Computed values

Q: What does rev-vdW-DF2 give for the reaction Co(CO)3(NO)(g) + 2 SiH4(g) → CoSi2(s) + 3 CO(g) + 3 H2(g) + 1/2 N2(g) + H2O(g) (remark: this method missed its lab check, putting depositions too far uphill)?
A: The ΔE_rxn (electronic) is -1.30 eV, the reaction free energy at 200 °C with each gas at 1 bar is -4.04 eV, the reaction free energy at 300 °C with each gas at 1 bar is -4.58 eV and the reaction free energy at 400 °C with each gas at 1 bar is -5.13 eV.

Task: estimate the RPBE//rev-vdW-DF2 result for the reaction NiCp(NO)(g) + 5/2 H2(g) → Ni(s) + 5/2 C2H4(g) + NO(g) (remark: this method missed its lab check, putting depositions too far uphill).
Answer: ΔE_rxn (electronic) 0.56 eV, reaction free energy at 200 °C with each gas at 1 bar 0.42 eV, reaction free energy at 300 °C with each gas at 1 bar 0.32 eV and reaction free energy at 400 °C with each gas at 1 bar 0.24 eV